r2SCAN+rVV10 predicts that RbP11 [#11] has an E_hull of 0.0 meV per atom, an E_coh per atom of 3.48 eV atom⁻¹ and a ρ of 2.50 g/cc.
r2SCAN meta-GGA gives Y2Ni7Zn3 [#10] a reflectivity for light of wavelength 450 nm of 56 %, a reflectivity for light of wavelength 550 nm of 62 %, a reflectivity for light of wavelength 633 nm of 62 % and a reflectivity for light of wavelength 650 nm of 62 %.
r2SCAN+U predicts that Li5Ni4MnO10 [P-1] has an electron effective mass in a direction tilted 9 degrees from the a axis of 1.2 m0, an electron m* at 16° relative to the a–b plane normal of 3.6 m0 and a conduction-band effective mass at 17° from [1−10] of 5.3 m0.
HSE06 hybrid DFT predicts that Li2BaPaF8 [I-4] has a calculated minimum direct band gap of 3.36 eV.
r2SCAN+rVV10 predicts that C6H4Cl2N2O2 [P21/c] has an effective hole mass along a direction 7° from the a axis of 7.6 m0 and a m*h,b of 8.4 m0.
r2SCAN meta-GGA gives LiPd3Al [#63] a shortest Li–Pd bond length of 2.52 Å and a shortest Pd–Al bond length of 2.53 Å.
r2SCAN+U predicts that V5O12 [#5] has an elastic stiffness constant C11 of 95.0 GPa, an elastic stiffness constant C12 of 43.5 GPa, an elastic stiffness constant C13 of 29.2 GPa, an elastic stiffness constant C22 of 58.6 GPa, an elastic stiffness constant C23 of 26.4 GPa and an elastic stiffness constant C33 of 96.5 GPa.
HSE06 hybrid DFT gives Y6SnTe3S2 [C2/m] a calculated energy gap of 0.00 eV.
r2SCAN meta-GGA predicts that AgCu3V4O12 [Im-3] has an asymmetry parameter of the electric field gradient at V of 0.00, a V quadrupolar coupling constant CQ (absolute value) of 2.52 MHz, a highest-frequency V NQR line of 0.541 MHz, an electric field gradient Vzz at O of -2.84 ×10²¹ V/m², an asymmetry parameter of the electric field gradient at O of 0.29 and an O quadrupolar coupling constant CQ (absolute value) of 1.76 MHz.
r2SCAN meta-GGA gives V6GaGe [Pm-3] an electric field gradient Vzz at V of -1.27 ×10²¹ V/m², an asymmetry parameter of the electric field gradient at V of 0.23, a V quadrupolar coupling constant CQ (absolute value) of 1.59 MHz, a highest-frequency V NQR line of 0.339 MHz, an electric field gradient Vzz at Ga of 0.18 ×10²¹ V/m² and an asymmetry parameter of the electric field gradient at Ga of 0.16.
r2SCAN meta-GGA predicts that La3PdPt2In3 [#189] has a shortest Pd–In bond length of 2.81 Å, a shortest Pt–In bond length of 3.00 Å and a shortest La–Pt bond length of 3.12 Å.
r2SCAN+U gives Li2NiF4 [#74] an atomic volume of 10.1 A^3/atom.
r2SCAN+rVV10 gives KNaRuBr6 [#149] an effective mass of electrons in the (001) plane of 3.5 m0.
r2SCAN meta-GGA gives Mn4Rh2As3 [#38] a shortest Mn–As bond length of 2.43 Å and a shortest Rh–As bond length of 2.45 Å.
r2SCAN meta-GGA predicts that TlCu4F7 [#71] has a shortest Cu–F bond length of 1.91 Å and a shortest Tl–F bond length of 2.87 Å.
r2SCAN meta-GGA gives HfRh4Zn2Sn [P4/mmm] an electric field gradient Vzz at Sn of -2.22 ×10²¹ V/m² and an asymmetry parameter of the electric field gradient at Sn of 0.00.
r2SCAN+rVV10 predicts that K2LaBiS4 [P2/m] has an average QTAIM charge of K of 0.81 e, an average QTAIM charge of La of 1.91 e, an average QTAIM charge of Bi of 1.38 e and an average QTAIM charge of S of -1.23 e.
r2SCAN meta-GGA gives ordered CuGeAs0.5P1.5 [#5] an occupied As 4s band center relative to the Fermi level of -10.90 eV, a number of electrons in occupied 4p states per As atom of 3.6, an occupied As 4p band center relative to the Fermi level of -3.15 eV, a number of electrons in occupied 3p states per P atom of 3.8 and an occupied P 3p band center relative to the Fermi level of -3.44 eV.
r2SCAN+rVV10 predicts that Tl3Sc3ZrTe8 [#166] has an average Bader volume of Tl of 31.3 Å^3, an average Bader volume of Sc of 11.9 Å^3, an average Bader volume of Zr of 15.4 Å^3 and an average Bader volume of Te of 42.1 Å^3.
r2SCAN shifted to the HSE06 gap predicts that itsiite (Ba2CaSi4B2O14) has a refractive index n (λ → ∞) of 1.62, an ε_inf of 2.61, a RI at 589 nm of 1.63, a zero-frequency electronic birefringence Δn(0) of 0.002, a birefringence Δn at 589 nm of 0.002 and an Abbe coefficient of 76.
r2SCAN meta-GGA gives Sr2ZnNbO6 [#14] a site-resolved magnetic moment (Zn) of 0.15 μB.
HSE06 hybrid DFT predicts that FeOSe [#14] has a calculated minimum direct band gap of 1.23 eV.
r2SCAN meta-GGA predicts that CaMg14Ga [Amm2] (remark: metallic, and in good metals electrons carry most of the heat) has a Pugh's ratio B/G of 2.46, a longitudinal wave velocity of 5.39 km/s, a shear sound velocity of 2.77 km/s, a Debye velocity of 3.10 km/s, a Debye temperature TD of 324 K and a κL,min of 0.75 W/m·K.
r2SCAN+rVV10 gives SrLaTe2 [P-3m1] a worst-axis ρ0λ of 935 ×10⁻¹⁶ Ω m².